Computed values

| crystal | symmetry | case | method | remark | result |
|---|---|---|---|---|---|
| the B20 CoSi(001) / 2.6 O atoms per nm² / B20 CoSi(001) junction | - | listed from the bottom up, close-packed rows parallel | DFT-PBEsol | the same calculation in r2SCAN missed its lab check; an idealized interface; the parted faces rebuild | work of separation (at the weakest cut) 3.50 J/m² |
| solid Cu(C9H15N2)2 (C9H15N2 has SMILES CCN=C(C)C=C1CCC[N-]1) | - | C2/c molecular crystal with 2 formula units in the primitive unit cell | rev-vdW-DF2 | this method missed its lab check on differences between like compounds; probably too high, as the crystal has no thermal expansion or disorder | sublimation entropy at 298 K and 1 bar 259 J/(mol K) |
| gas-phase EI fragmentation pathway GaClBr + e⁻ → GaBr + Cl⁺ + 2e⁻ | - | - | r²SCAN-D4//ωB97X-D3(BJ) | not checked against measurements | thermochemical threshold energy at 0 K 15.32 eV |
| HNMe2 adsorbed on bare β-Mo2N(001) | - | associative (non-dissociative) adsorption at 0.69 nm⁻² | rev-vdW-DF2 | the surface is metastable, as it has a lower form | shortest bond from adsorbate N to surface Mo 2.30 Å |
| monoclinic (P21/c) Hf0.5Zr0.5O2 with Sc on 6.25% of the cation sites and compensating vacancies on 1.56% of the O sites | - | clamped to the polar phase's (111) plane at 0% biaxial strain, in its own lowest orientation, one quasi-random Hf15Zr15Sc2O63 cell | r²SCAN+rVV10 | the monoclinic phase is strongly distorted | density 7.591 g/cm³; effective polar phonon frequency 284 cm-1 |
| Ge-site-doped SiGe (F-43m) with 8.7×10²⁰ C atoms per cm³ (3.7% of that sublattice) | - | ordered alloy, periodically repeated neutral dopants, lattice constants fixed at the undoped r2SCAN values, no SOC | HSE06 on r²SCAN geometries | not checked against measurements | number of free carriers per dopant in the host's bands 0.00; calculated band gap of the undoped host 1.100 eV |
| Cl-substituted SnO₂ (P42/mnm, O-site dopant fraction x = 3.12%, N_Cl = 1.7×10²¹ cm⁻³) | - | host at its undoped r2SCAN lattice constants, regularly spaced neutral dopants with local mm2 symmetry, without spin-orbit effects | LAK on r²SCAN geometries | not checked against measurements; another form is close in energy, and other methods may prefer it | shift of the valence band edge on doping (aligned at the host's cores) -0.036 eV; spectral weight kept by the valence band edge 94 %; share of the valence band edge on Cl 1.9 %; shift of the conduction band edge on doping (aligned at the host's cores) -0.028 eV; spectral weight kept by the conduction band edge 97 %; share of the conduction band edge on Cl 1.4 % |
| Ta₂N | No. 162 | point defect Cuᵢ | DFT-r2SCAN | not checked against measurements | solution energy (against bulk Cu) 4.38 eV |
| gaseous OsOCl3 | - | name: trichlorooxoosmium | ωB97X-D3(BJ) | - | Hirshfeld charge on the Os atom 0.53 e; Hirshfeld charge on the O atom -0.19 e; least positive Hirshfeld charge on one Cl atom -0.13 e; most positive Hirshfeld charge on one Cl atom -0.11 e; Hirshfeld spin population on the Os atom 0.64; Hirshfeld spin population on the O atom 0.14 |
| methylated amorphous SiO2 (a model of SiOCH), with 2.8 Si-CH3 and 1.4 OH per nm² | - | reaction O-H* + Ru(tmm)(CO)3 → O-Ru(CO)3(tmm·H)* (Ru(tmm)(CO)3 = tricarbonyl(trimethylenemethane)ruthenium) at a full inhibitor layer of HCOOH (bound by HCOOH + OH* → CHO2* + H2O; 1.4 per nm²), less one molecule per cell,, 1.45 nm² cell, gas at 10 Pa | transition-state theory on r²SCAN+rVV10 | not checked against measurements; one patch of a glass that a learned potential made; the product can fall back, so it assumes a further step that takes 1 s; the slab may have a lower form; with estimated vibrations | log10 of the net rate per site in s⁻¹, ignoring competing reactions (150 °C) -27.9; log10 of the net rate per site in s⁻¹, ignoring competing reactions (250 °C) -25.2; log10 of the net rate per site in s⁻¹, ignoring competing reactions (350 °C) -23.4 |
| bare RuAl(110) | - | Ru atom (in C10H9Ru; bonded to 8 C, and to 2 Al and 2 Ru of the surface) of reacted RuCp2 (split into C10H9Ru (on Al and Ru) and H (on Ru)), coverage 1.00 per nm² | RPBE ΔSCF on r²SCAN+rVV10 geometries | its lab check passed, but had no case like this; its calibration, in a metal, may not carry over; other products may be lower; less sure for a transition metal in a compound | core-level Ru 3d5/2 binding energy (from the Fermi level, calibrated to one measured line) 280.04 eV |
| a free-standing (001) film of 6 cation layers cut from polar orthorhombic (Pca21) Hf0.5Zr0.5O2 | - | polar axis c, Hf and Zr in alternate planes, with 1 × (F⁻ added on the positive face and H⁺ added on the negative face) per 26 Å² cell | r²SCAN+rVV10 | not checked against measurements; sensitive to the arrangement of H; the k-mesh can miss a band edge | ionisation energy (polarization's positive face) 6.35 eV; ionisation energy (polarization's negative face) 6.36 eV; electron affinity (polarization's positive face) 2.68 eV; electron affinity (polarization's negative face) 2.69 eV; calculated band gap (counting any surface states) 3.67 eV |
| the aqueous cleavage of the Si-Si bond of SiH2(OH)-Si(SiH3)3 (a cluster model of silicon) by water | - | 3 further explicit waters, in pure water, direct path with no adduct | B3LYP-D4/C-PCM | this method missed its lab check | Gibbs energy rise at 25 °C (between the two points that set ωB97M-V's barrier) 93.9 kJ/mol |
| gaseous Zn(NH2) | - | name: amidozinc | ωB97M-V//ωB97X-D3(BJ) | not checked against measurements | vertical ionization energy 8.02 eV; adiabatic ionization energy 7.97 eV; vertical electron affinity 1.11 eV; adiabatic electron affinity 1.21 eV; anion vertical detachment energy 1.30 eV |
| one germanium atom incorporated on the niobium sublattice of NbSi₂ at 0.7 Å below the silicon-terminated (101̄2) face | - | Ge moves off-site on relaxation | BEEF-vdW on rescaled rev-vdW-DF2 geometries | the same calculation in rev-vdW-DF2 missed its lab check on pure metals; a host atom moved far off its site | substitution energy (Ge taken from solid Ge, Nb returned to solid Nb) 1.87 eV; segregation energy (from the like site 4.1 Å deep, negative if this site is favored) -2.61 eV |
| amorphous oxide of Ga and Zn in the atomic ratio 5:1 | - | Ga atom (neighbours O at 1.88, 1.88, 1.90 and 2.28 Å; H at 1.61 Å; nearest metal Ga at 2.97 Å; 1.61 Å from the defect) at an O vacancy holding one H (charge +1; as H on metal; the missing O was bonded to 3 Ga; nearest metals Ga at 1.8 Å, Ga at 2.2 Å, Ga at 2.4 Å, Ga at 3.3 Å and Ga at 3.5 Å) | HSE06 ΔSCF on r²SCAN geometries | not checked against measurements; a learned potential made the glass; without the cell's charged background, about 0.2 eV higher per unit of positive charge | core-level Ga 2p binding-energy shift (relative to its element's mean in the defect-free film) 0.29 eV |
| amorphous InGaZnO4 (cooled at 270 K/ps) | - | Zn atom (neighbours O at 1.95, 1.96 and 2.07 Å; nearest metal Ga at 2.96 Å; 2.04 Å from the defect) with the most spin in its sphere at an O vacancy (charge +1; the missing O was bonded to 1 In and 2 Zn; nearest metals Zn at 1.9 Å, Zn at 2.0 Å, In at 2.7 Å, Ga at 3.6 Å and Zn at 3.6 Å) | DFT-r2SCAN | a learned potential made the glass; this form is never the stable one in HSE06 | net s spin on the atom (in its PAW sphere) 0.063 electrons; net p spin on the atom (in its PAW sphere) 0.045 electrons; net d spin on the atom (in its PAW sphere) 0.002 electrons |
| gaseous IrO2H2 | - | name: dihydridodioxoiridium | binary-encounter-Bethe (BEB) theory on Hartree-Fock orbitals with an ωB97M-V threshold | not checked against measurements; its ionization threshold is unsure; Hartree-Fock's electronic state may differ from DFT's | electron-impact ionization rate coefficient (Maxwellian electrons, kT = 2 eV) 9.3e-17 m³/s; electron-impact ionization rate coefficient (Maxwellian electrons, kT = 3 eV) 8.7e-16 m³/s; electron-impact ionization rate coefficient (Maxwellian electrons, kT = 5 eV) 6.8e-15 m³/s; electron-impact ionization rate coefficient (Maxwellian electrons, kT = 10 eV) 4.2e-14 m³/s |
| Cu(100)-supported Sn4 cluster | - | adsorbed without reacting with the surface | DFT-PBEsol | the same calculation in r2SCAN+rVV10 missed its lab check | energy of the heaped or upright form less the flat-lying form 1.08 eV |
| dissociation of adsorbed BCl₃ into adsorbed BCl₂ and Cl on B-precovered Mo(321) (23.4 B atoms per nm²) | - | in-plane cell area 1.11 nm² | r²SCAN+rVV10//rev-vdW-DF2 | the same calculation in rev-vdW-DF2 missed its lab check on clean surfaces' barriers; the surface itself rearranges; the layer rearranges into a lower form than its reference; an adsorbed state may be short-lived; the layer has a lower arrangement that the search missed; the saddle has no imaginary mode on a rigid slab; counts from the reactant's rearranged layer | activation barrier from the adsorbed reactant 0.03 eV |
| vaporization of solid W₂(O₂CCF₃)₄ to W₂(O₂CCF₃)₄(g) | - | molecules joined by long bonds, space group P-1, 1 formula unit per primitive cell, hypothetical packing copied from the Mo analogue | PBE0-D4//rev-vdW-DF2 | the same calculation in rev-vdW-DF2 missed its lab check on differences between like compounds | static sublimation energy (no vibrations) 131.6 kJ/mol; sublimation enthalpy at 298 K 124.9 kJ/mol; D4 dispersion part of the static sublimation energy 129.1 kJ/mol |
| amorphous Al₂O₃ surface bearing 7.2 OH groups per nm² | - | reaction [C2H5O]* + Mo(NtBu)2(NMe2)2 → NMe2* + [C2H5O]Mo(NtBu)2(NMe2) (Mo(NtBu)2(NMe2)2 = bis(tert-butylimido)bis(dimethylamido)molybdenum) at a full inhibitor layer of ethanol (bound by EtOH + OH* → C2H5O* + H2O; 5.4 per nm²), less one molecule per cell,, 1.11 nm² supercell, gas pressure 10 Pa | transition-state theory on optB88-vdW//r²SCAN+rVV10 | not checked against measurements; from a constrained structure, not a true saddle; in the adsorbed product the ligand only bridges to the surface; one patch of a glass that a learned potential made; the constraint may raise the top; the slab has a lower form; with estimated vibrations | log10 of the reverse rate constant in s⁻¹ (250 °C) 8.1 |
| an isolated pair of neutral Na and Zr atoms | - | lowest electronic state found, relative to the separate atoms | scalar-relativistic PBE0 | not checked against measurements | interaction energy (0.2 Å apart) 8350.0 eV; interaction energy (0.25 Å apart) 5203.4 eV; interaction energy (0.3 Å apart) 3393.0 eV; interaction energy (0.35 Å apart) 2315.3 eV; interaction energy (0.4 Å apart) 1648.4 eV; interaction energy (0.45 Å apart) 1214.1 eV |
| amorphous Al₂O₃ layer between (001)-oriented TaN electrodes with an additional 4.8 oxygen atoms per square nanometre | - | O atom (bonded to 3 Al at 1.76 to 1.80 Å; bonded to the added Al; 2.0 Å into the amorphous Al2O3 from the electrode's outer plane) at Al on Ta's site (0.3 Å outside the electrode's outer plane) in a stack | r²SCAN ΔSCF | atoms' shifts narrowly missed their lab check; one small model of the interface; the stack has a lower, rebuilt form; the shift's zero is unsure by a few tenths of an eV | core-level O 1s binding-energy shift (relative to the mean line 3 to 5.5 Å from the metal in the amorphous Al2O3 without the defect) 0.42 eV |